formula & system & functional & remark & max. host atom displacement (combined effect of all H in the cell) [Å] & energy needed to deform the host lattice to accommodate all H atoms in the cell [eV] \\
\hline
transition state for diffusion of H into the Si-terminated C49-TiSi2(021) surface & axes a < c < b, the most weakly bound atom of an adsorbed layer of 9.8 H atoms/nm² (8 per cell), with the others left on the surface, between its most stable site up to 2.37 Å deep and that 2.37 to 4.73 Å deep & rev-vdW-DF2 & the real surface would probably be partly covered by its own adatoms; the saddle leads to a state with another adatom moved & 0.36 & 1.02 \\